DFT results

Q: What does DD-PBE0 give for monoclinic CdPSeS2 (C2/m, monoclinic)?
A: The calculated band gap is 2.74 eV.

Task: estimate the PET-OMat-S (machine-learned potential) result for CdAlPSe (R3m).
Answer: C44 25.78 GPa, ν (Hill average) 0.293, polycrystalline longitudinal sound velocity 4.853 km/s, S-wave velocity of the polycrystalline material 2.626 km/s and elastic Debye temperature θD 300.1 K

Q: What does r2SCAN+SOC give for trigonal Al3Ga2InN6 (P3m1, trigonal)?
A: The formation energy per atom is -0.98 eV per atom.

Task: estimate the DFT-PBEsol result for orthorhombic InLiSSe (I212121, orthorhombic) (ε = +3% along [100], all other strain components zero).
Answer: calculated min. direct gap 1.818 eV

Q: What does DFT-PBEsol give for rhombohedral GaLuO3 (R32, rhombohedral)?
A: The elastic Debye temperature θD is 432.0 K.

Q: What does r2SCAN+D3(BJ) give for monoclinic Te3SeO8 (Pm, monoclinic)?
A: The crystallographic density Dx is 5.416 g/cm^3, the average distance from each atom to its closest neighbor is 1.810 Å, the a is 4.369 Å, the cell parameter along the b axis is 5.261 Å, the lattice constant c is 7.867 Å and the lattice parameter β (conventional cell) is 90.75 °.

Q: What does MACE-MPA-0 (machine-learned potential) give for orthorhombic SnAgNi2 (Cmcm, orthorhombic)?
A: The average volume per atom is 14.9 A^3/atom.

Q: What does DFT-PBEsol give for hexagonal Ni2Sc2GeSi (P-6m2, hexagonal) (remark: doubtful)?
A: The near-Fermi-level density of states (DOS, window half-width ≈ 0.2 eV) is 0.472 states/eV per atom.

Task: estimate the rVV10 result for trigonal ZrTi2S4Se2 (P3m1, trigonal) (biaxial ε∥ = -1%, (0001) plane).
Answer: calculated band gap 0.00 eV

Task: estimate the DFT-r2SCAN result for tetragonal Mg4CsPAs2 (P4/mmm, tetragonal) (+2% (100) biaxial strain, out-of-plane dimension fixed).
Answer: static k value 13.6

Q: What does LAK give for tetragonal Al5Cu4Ir (P4/m, tetragonal)?
A: The average volume per atom is 13.3 A^3/atom.

Task: estimate the PET-OMat-S+D3(BJ) (machine-learned potential) result for tetragonal TlCs3Cl4 (I4/mmm, tetragonal).
Answer: bulk modulus B0 15 GPa

Task: estimate the vdW-DF3-opt2 result for trigonal CdYCsBr6 (P312, trigonal) (remark: doubtful: it relaxed to a cell whose proportions differ from the given one's by over 8%).
Answer: calculated band gap 3.10 eV

Task: estimate the OFR2 result for L12 Pd3Ti (Pm-3m, cubic) (biaxial ε∥ = +0.75%, (111) plane).
Answer: average band velocity magnitude at EF 2.199 10⁵ m/s, strain energy Es 1.917 meV/atom and average in-plane stress (tensile positive) 2.942 GPa

Q: What does DFT-PBEsol give for rhombohedral YAsO3 (R3m, rhombohedral)?
A: The average volume per atom is 17.1 A^3/atom.

Q: What does DFT-PBEsol give for rhombohedral ordered Ge0.5Sn2.5C (R3m, rhombohedral) (remark: without LO-TO splitting)?
A: The highest phonon wavenumber at q = 0 (without LO–TO splitting) is 643 cm⁻¹.